Calculated properties

[r2SCAN] trigonal magnesium chromium nitride (MgCr2N3) (space group P-3m1, #164), neutral N vacancy (V_N): change in total supercell magnetisation on introducing a vacancy = 0.00 μB
[r2SCAN] CrFePt2 (space group I4/mmm), neutral Fe vacancy: change in total supercell magnetisation on introducing a vacancy = -3.34 μB
[r2SCAN] rhombohedral Mg-Ni-Pt compound Mg3Ni5Pt (space group R-3m, #166), neutral Mg vacancy (V_Mg): change in total supercell magnetisation on introducing a vacancy = 0.72 μB
[r2SCAN] orthorhombic strontium plutonium oxide (SrPu2O4) (space group Pnma, #62), neutral Sr vacancy (V_Sr): change in total supercell magnetisation on introducing a vacancy = 0.35 μB
[r2SCAN] rhombohedral magnesium aluminum nitride (MgAl4N4) (space group R-3m, #166), neutral N vacancy (V_N): change in total supercell magnetisation on introducing a vacancy = 0.00 μB
[r2SCAN] hexagonal hafnium tungsten selenide (Hf9W4Se) (space group P6_3/mmc, #194), neutral Se vacancy (V_Se): change in total supercell magnetisation on introducing a vacancy = 0.00 μB
[r²SCAN+rVV10] rhombohedral Ca5TeSe4 (space group R-3m, #166), neutral Se vacancy (V_Se): change in total supercell magnetisation on introducing a vacancy = 0.00 μB
[r2SCAN] rhombohedral Mn-Ru-Ga compound MnRu3Ga4 (space group R-3m, #166), neutral Mn vacancy (V_Mn): change in total supercell magnetisation on introducing a vacancy = -3.68 μB
[r2SCAN] pyrochlore Ru2Hg2O7, neutral O vacancy (V_O): change in total supercell magnetisation on introducing a vacancy = 0.00 μB
[r2SCAN] Ti3MoN4 (space group I-43m), neutral N vacancy: change in total supercell magnetisation on introducing a vacancy = 0.00 μB
[r²SCAN+rVV10] cubic potassium mercury telluride (K2HgTe) (space group Fm-3m, #225), neutral Te vacancy (V_Te): change in total supercell magnetisation on introducing a vacancy = 0.00 μB
[r²SCAN+rVV10] tetragonal thallium praseodymium telluride (TlPr4Te3) (space group I4/mmm, #139), neutral Te vacancy (V_Te) (remark: 4f moments left out): change in total supercell magnetisation on introducing a vacancy = 0.00 μB
[HSE06+D3] monoclinic thallium bismuth indium sulfide (TlBi4In7S18) (space group Pm, #6), neutral S vacancy (V_S): change in total supercell magnetisation on introducing a vacancy = 0.00 μB
[r²SCAN+rVV10] K4AgBiTe (space group R3m), neutral Ag vacancy: change in total supercell magnetisation on introducing a vacancy = 0.87 μB
[r2SCAN] orthorhombic strontium tin telluride (SrSnTe2) (space group Pmn2_1, #31), neutral Sr vacancy (V_Sr): change in total supercell magnetisation on introducing a vacancy = 0.00 μB
[r2SCAN] rhombohedral manganese aluminum nitride (Mn4AlN5) (space group R-3m, #166), neutral N vacancy (V_N): change in total supercell magnetisation on introducing a vacancy = 0.14 μB
[r2SCAN] monoclinic Lu-Y-Co-Al compound LuY9Co8Al6 (space group Pm, #6), neutral Y vacancy (V_Y): change in total supercell magnetisation on introducing a vacancy = 0.09 μB
[r2SCAN] trigonal lithium silver telluride (Li4Ag9Te2) (space group P-3, #147), neutral Li vacancy (V_Li): change in total supercell magnetisation on introducing a vacancy = 0.00 μB
[r2SCAN] monoclinic sodium thallium indium sulfide (Na2TlInS4) (space group P2/m, #10), neutral In vacancy (V_In): change in total supercell magnetisation on introducing a vacancy = 0.00 μB
[r2SCAN] tetragonal scandium manganese nitride (ScMn2N) (space group P4/nmm, #129), neutral N vacancy (V_N): change in total supercell magnetisation on introducing a vacancy = 0.53 μB
[r²SCAN+rVV10] MnSn3O8 (space group Pmmm), neutral O vacancy: change in total supercell magnetisation on introducing a vacancy = 2 μB
[r2SCAN] KBa3Sr4Ir4Ta4O24 (space group P-42m), neutral O vacancy: change in total supercell magnetisation on introducing a vacancy = 1.11 μB
[r2SCAN] trigonal barium magnesium oxide (BaMgO2) (space group P3_121, #152), neutral Ba vacancy (V_Ba): change in total supercell magnetisation on introducing a vacancy = 2 μB
[r2SCAN] hexagonal potassium niobium molybdenum selenide (KNbMo2Se6) (space group P-62m, #189), neutral Se vacancy (V_Se): change in total supercell magnetisation on introducing a vacancy = 0.00 μB
[r2SCAN] tetragonal B9C3N8 (space group P-4m2, #115), neutral N vacancy (V_N): change in total supercell magnetisation on introducing a vacancy = 0.00 μB
[r2SCAN] cubic copper manganese sulfide (Cu3MnS4) (space group P-43m, #215), neutral Cu vacancy (V_Cu): change in total supercell magnetisation on introducing a vacancy = 0.00 μB
[r2SCAN] monoclinic titanium pyroarsenate (TiAs2O7) (space group C2/c, #15), neutral O vacancy (V_O): change in total supercell magnetisation on introducing a vacancy = 0.00 μB
[r²SCAN+rVV10] tetragonal gallium aluminum nitride (Ga2AlN3) (space group I-4m2, #119), neutral N vacancy (V_N): change in total supercell magnetisation on introducing a vacancy = 1 μB
[r2SCAN] rhombohedral manganese molybdenum nitride (Mn4MoN5) (space group R3m, #160), neutral N vacancy (V_N): change in total supercell magnetisation on introducing a vacancy = 0.08 μB
[r²SCAN+rVV10] trigonal calcium cadmium selenide (CaCdSe2) (space group P3m1, #156), neutral Se vacancy (V_Se): change in total supercell magnetisation on introducing a vacancy = 0.00 μB
[r²SCAN+rVV10] cubic magnesium mercury telluride (MgHgTe2) (space group F-43m, #216), neutral Hg vacancy (V_Hg): change in total supercell magnetisation on introducing a vacancy = 0.00 μB
[r2SCAN] orthorhombic Cu6Y4Rb3O4I13 (space group Pmma, #51), neutral Cu vacancy (V_Cu): change in total supercell magnetisation on introducing a vacancy = 0.97 μB